Simulation summary

## monoclinic HfO2 (P21/c), Mg on Hf's site next to Ta on Hf's site, charge -2, spin 1/2, about C1 symmetry
HSE results
net spin on all the Hf atoms: 0.08 electrons
net spin on all the Mg atoms: 0.00 electrons
net spin on all the O atoms: 0.25 electrons
net spin on all the Ta atoms: 0.67 electrons